First-principles data

PbVS₃ (lead vanadium sulfide) in Cmc2₁; HSE06; computed band gap 1.4 eV